Formula; Symmetry; System; Functional; Remark; Result
NaSrHgBi; F-43m; -; HSE06; -; m_e* 0.17 m_0
BaSiS3; C2/m; -; r2SCAN; -; formation enthalpy -1.58 eV atom⁻¹
Co3PtNi2; P2/m; -; PBEsol+DMFT; -; "highest long-lived on-site d-electron moment in the paramagnetic (PM) phase 1.131 μ_B; highest instantaneous on-site magnetic moment of the d electrons 1.721 μ_B; quasiparticle mass enhancement factor m*/m_b 2.538"
MnFePt3Ni3; C2/m; -; HSE06; -; net magnetic moment μ 1.45 μ_B/atom
Sr3CdO4; Pm-3m; -; r2SCAN; -; formation enthalpy -2.54 eV atom⁻¹
Bi2SbS4; Imma; -; PBEsol; -; bulk modulus B_0 52 GPa
Ta2W5; C2/m; +1% biaxial strain in the (001) plane; r2SCAN; -; "distance from Ta to its farthest first-shell neighbor 3.229 angstrom; relative change in the (001) interplanar spacing -0.818 %"
PuSb; Fm-3m; -; PBEsol; -; "average DOS within approximately ±0.2 eV of the Fermi level 4.118 states/eV per atom; mean Fermi velocity ⟨v_F⟩ 0.687 10⁵ m/s; spin polarization near the Fermi level 97.57 %; Voigt–Reuss–Hill shear modulus 33.83 GPa; E_Hill 86.56 GPa; elastic tensor component C11 187.6 GPa"
Pt3Si; Pm-3m; -; SCAN; -; "average DOS within approximately ±0.2 eV of the Fermi level 0.342 states/eV per atom; mean Fermi velocity ⟨v_F⟩ 3.722 10⁵ m/s"
C7H9NO6S; P-1; at 1 GPa; r2SCAN+D3(BJ); without LO-TO splitting; maximum zone-center phonon frequency (no LO-TO splitting) 3241 1/cm
TaCr2BC; Pmc21; -; MACE-MPA-0 (machine-learned potential); without LO-TO splitting; maximum zone-center phonon frequency (no LO-TO splitting) 579 1/cm
Co2Ni3Cu2Al7; Amm2; ε_biax = -3% in the (010) plane; MACE-MPA-0 (machine-learned potential); -; average volume per atom 11.7 Å³ per atom